According to r2SCAN, an In atom (bonded to 6 O; 3.52 Å from the defect) at interstitial H (charge -1; as H on metal; nearest metals Zn at 1.7 Å, Zn at 1.7 Å, Ga at 2.2 Å, In at 2.8 Å and In at 3.0 Å) in amorphous InGaZnO4 (remark: such values missed their lab check, which had only other elements; a learned potential made the glass; usually not the lowest form at this charge; the sign means little, as η is near 1) has a quadrupole coupling C_Q of ¹¹⁵In of -107 MHz and a field-gradient asymmetry η of 0.99.